DFT results

| formula | space group | functional | remark | ΔE_mix vs. P-62m Hf3Zr3GaBi2 and P-62m Ta3Zr3GaBi2 [meV/atom] |
|---|---|---|---|---|
| Hf2TaZr3GaBi2 | Amm2 | HSE06 | doubtful: it includes the strain energy of another functional's geometry | -9.512 |